Computed values

* Pt2Sc3 in No. 164: WC (remark: doubtful: it includes the strain energy of another functional's geometry) formation energy from the elements -1.1 eV/atom
* FeCoPd4Ni5 in Cm: HSE (remark: doubtful: the cells may be in different spin or electronic states, so their differences needn't come from the stated change) formation energy from the elements -0.2 eV/atom
* ordered Sr0.5Ca0.5Si0.25Ge0.75N in No. 6: PET-OMat-S (machine-learned potential) formation energy from the elements -0.7 eV/atom
* Ga2Au8Sb in No. 12: MACE-MPA-0 (machine-learned potential) formation energy from the elements -0.1 eV/atom
* W2VGeSi5 in No. 107: HSE (remark: doubtful: it includes the strain energy of another functional's geometry) formation energy from the elements -0.3 eV/atom
* CdSbP in No. 5: MS0 (remark: doubtful: it includes the strain energy of another functional's geometry) formation energy from the elements 0.0 eV/atom
* SiBiTe3 in No. 162: DFT-LDA formation energy from the elements -0.1 eV/atom
* TaK2Br4I2 in No. 139: vdW-DF2 formation energy from the elements -1.6 eV/atom
* Nb5HfC4 in No. 12: HSE (remark: doubtful: it includes the strain energy of another functional's geometry) formation energy from the elements -0.7 eV/atom
* ordered Cu2ZnSiTe3.5Se0.5 in No. 1: PET-OMAD-S (machine-learned potential) formation energy from the elements -0.1 eV/atom
* Cu12Al3Ti in No. 42: r²SCAN formation energy from the elements -0.2 eV/atom
* Sc2GeO5 in No. 141: r²SCAN formation energy from the elements -3.1 eV/atom
* ZrMgNa2Se4 in No. 10: r²SCAN formation energy from the elements -1.5 eV/atom
* GaCd2LiSe2S2 in No. 42: DFT-LDA (remark: doubtful: it includes the strain energy of another functional's geometry) formation energy from the elements -0.8 eV/atom
* Ag3GeS4 in No. 31: PET-MAD-S 1.6 (machine-learned potential) formation energy from the elements -0.2 eV/atom
* NbW2B6 in R-3m: GGA-PBEsol formation energy from the elements -0.4 eV/atom
* GaY2Te in No. 166: HSE (remark: doubtful: it includes the strain energy of another functional's geometry) formation energy from the elements -1.1 eV/atom
* AgAuCa4N2 in No. 38: GGA-PBEsol formation energy from the elements -0.7 eV/atom
* ordered In0.75Ga0.25P0.5Sb0.5 in No. 38: r²SCAN formation energy from the elements -0.2 eV/atom
* Ca2Y4HfTiP8 in C2/m: GGA-PBEsol formation energy from the elements -1.4 eV/atom
* CaS2C2O6F6 in No. 148, 2D slab, 1L: r²SCAN+D3(BJ) formation energy from the elements -1.9 eV/atom
* ZnSc3Mg in No. 63: PET-OMat-S (machine-learned potential) formation energy from the elements -0.1 eV/atom
* IrRu4 in No. 166: PET-MAD-S 1.6 (machine-learned potential) formation energy from the elements 0.1 eV/atom
* Sn2PtPdS8 in No. 2: SevenNet-l3i5+D3(BJ) (machine-learned potential) formation energy from the elements -0.4 eV/atom